Calculated properties

intermediate in the aqueous cleavage of the Si-N bond of Si(CH2SiH3)(OH)2-NHSiH3 (a cluster model of SiCN) by acid hydrolysis with H3O⁺, 3 further explicit waters, etchant at 1 mol/L, associative path; at this point: adduct by ωB97M-V/SMD//B3LYP-D4 => Si–N(leaving group) Wiberg bond index 0.43, intrinsic atomic orbital (IAO) charge on the Si center 1.75 e, leaving-nitrogen IAO charge -0.93 e
alpha-quartz silicon(IV) oxide, H in an interstitial position complexed with Zr at the Si position, charge 0, spin 1/2, about C1 symmetry, nucleus: Zr with 4 O at 1.93 to 2.19 Å, part of the defect and with the most spin by PBEsol on HSE06 geometries (remark: this charge is never the stable one) => local spin population from Voronoi analysis 0.530 electrons
fcc Cu Σ7(321)[-111] symmetric tilt GB with O solute, interstitial, 1.05 solute atoms per nm² by LAK + Landauer transport (remark: the same calculation in r2SCAN missed its lab check on pure metals' clean boundaries; may not be converged) => segregation-induced change in GB specific resistance 0.118 fΩ m², resistance–area product (RA) 0.280 fΩ m², 1 − T̄ (T̄ = mean electron transmission probability) 24.2 %, ballistic Landauer conductance per unit area 0.8649 ×10¹⁵ S/m²
ferroelectric orthorhombic hafnium(IV) oxide, C at the O position, charge +3, spin 1/2, on the O site with 4 Hf at a mean 2.18 Å, about C1 symmetry, nucleus: Hf with 7 O at 2.03 to 2.28 Å, 4.77 Å from the atom with the most spin by PBEsol on HSE06 geometries (remark: the electron may be partly the host's own; the isotropic part lacks core polarization) => isotropic hyperfine coupling constant of ¹⁷⁷Hf 14.9 MHz, ¹⁷⁷Hf anisotropic hyperfine parameter b (A∥ = a + 2b) 0.80 MHz
polar Pca2₁ phase of Hf0.5Zr0.5O2 with 6.25 cat.% In and 6.25 cat.% Ta, stress-free, one quasi-random Hf14Zr14In2Ta2O64 cell, single domain, axis 1 the long one and 3 along the polarization as counted from fluorite by r²SCAN+rVV10 (remark: not checked against measurements) => piezoelectric stress coefficient e33 -1.55 C m⁻², piezoelectric stress coefficient e31 -1.89 C m⁻², piezoelectric stress coefficient e32 -1.62 C m⁻², piezoelectric stress coefficient e15 -0.27 C m⁻², piezoelectric stress coefficient e24 0.67 C m⁻²
amorphous In-Ga mixed oxide with a molar In-to-Ga ratio of 1:1, Ga atom (bonded to 4 O; 3.57 Å from the defect) at an O vacancy (charge 0; the missing O was bonded to 2 In and 1 Ga; nearest metals In at 1.6 Å, In at 1.8 Å, Ga at 2.2 Å, Ga at 3.6 Å and Ga at 3.7 Å) by HSE06 on r²SCAN geometries (remark: such values missed their lab check; a learned potential made the glass) => quadrupole interaction constant C_Q of the ⁷¹Ga nucleus 8.2 MHz
aqueous Si-N bond scission in Si(OH)3-NHSiF3 (a cluster representing silicon nitride) by HF in the presence of H3O⁺, 3 further explicit waters, etchant at 1 mol/L, its parts already together, associative path by LC-ωPBE-D3(BJ)/SMD//B3LYP-D4 (remark: this method missed its lab check) => ΔG(separated reactants → reactant complex) at 25 °C 28.5 kJ mol⁻¹, activation free energy ΔG‡ from the isolated reactants to TS1 at 25 °C (H transfer with formation of the Si-F bond) 57.6 kJ mol⁻¹, Gibbs free energy at 25 °C of adduct intermediate Int1 referenced to the infinitely separated reactants 36.2 kJ mol⁻¹, Gibbs energy ΔG of the 2nd intermediate (addition complex) relative to the infinitely separated reactants at 25 °C 10.4 kJ mol⁻¹, relative Gibbs energy of the third transition state (hydrogen transfer, 25 °C, separated reactants = 0) 40.7 kJ mol⁻¹, Gibbs free energy of the third intermediate (adduct) relative to the separated reactants at 25 °C 19.8 kJ mol⁻¹
a 6-atom Au cluster on TiN(111), with a full layer of O in the places of the next N, lowest form found, unreacted with the surface by r²SCAN+rVV10 (remark: this method missed its lab check; a larger cell may hold a lower, longer shape; an idealized termination) => formation energy per atom with respect to bulk metal 1.44 eV, energy released per atom on forming the adsorbed cluster from free gas-phase atoms (positive if exothermic) 2.38 eV
gas-phase release of a singly charged chlorine cation from AlCl2(NCO)⁺ to form AlCl(NCO) by ωB97M-V//ωB97X-D3(BJ) (remark: not checked against measurements) => fragmentation energy at 0 K 7.10 eV
hydroxylated anatase TiO2(001), with 4.7 terminal OH per nm², reaction O-H* + MoO2Cl2 → O-MoO2Cl* + HCl (first ligand exchange), 1.28 nm² cell by r²SCAN+rVV10 => zero-point vibrational energy (ZPVE) correction to the TS energy, relative to the separated reactants 0.02 eV, ΔZPE of reaction (separated reactants → separated products) -0.09 eV
gaseous CH2FCF3, name: 1,1,1,2-tetrafluoroethane by ωB97X-D3(BJ) => ZPE 1.246 eV, harmonic wavenumber of the lowest-frequency vibration 116 cm⁻¹, highest harmonic vibrational frequency 3162 cm⁻¹
gaseous SiH2(CH3)2, 10 Pa in 100 Pa of N2 by unimolecular rate theory on r²SCAN-D4//PBE0-D3(BJ) (remark: the same calculation in ωB97M-V missed its lab check on main-group rates; faster routes may be missing) => log₁₀ of the overall single-step unimolecular decomposition rate (s⁻¹) at 100 °C -23.2, log₁₀ of the overall single-step unimolecular decomposition rate (s⁻¹) at 200 °C -15.4, log₁₀ of the overall single-step unimolecular decomposition rate (s⁻¹) at 300 °C -10.4, log₁₀ of the overall single-step unimolecular decomposition rate (s⁻¹) at 400 °C -6.8, temperature at which the total single-step unimolecular decomposition rate constant reaches 0.01 s⁻¹ 590 °C
substitutional ruthenium on an tungsten site in a-W4N, mean over sites by PBEsol on r²SCAN geometries (remark: not checked against measurements; a learned potential made the glass; sites were chosen for an easy hop of the host's atom) => vacancy binding energy, Eb, with a neighbouring W vacancy (positive if attractive) -0.10 eV, energy barrier for hopping into an adjacent W vacancy 0.69 eV, difference in vacancy-mediated diffusion activation energy from W self-diffusion, taken as barrier difference less vacancy binding energy 0.12 eV
hexagonal InN (indium mononitride) [#186], substitutional Ge solute on the N site at the (0001) growth fault (I1), charge -1 by r²SCAN (remark: not checked against measurements) => dopant segregation energy at the site closest to the fault plane, taken from the side of the polar fault with the lower dopant energy, negative values meaning segregation is favored -0.084 eV
Cl at the Σ3 (112)[1-10] symmetric tilt grain boundary in fcc Ir, substituting on the most open Ir site, one solute atom per 0.72 nm² by r²SCAN (remark: this method missed its lab check) => segregation energy ΔE_seg from a bulk Ir substitutional site (negative if bound) -1.72 eV
ligand redistribution HfI4(g) + AlH(CH3)2(g) → HfHI3(g) + Al(CH3)2I(g) by PW6B95-D3(BJ)//ωB97X-D3(BJ) (remark: not checked against measurements) => ΔH of reaction at 298 K 34.2 kJ mol⁻¹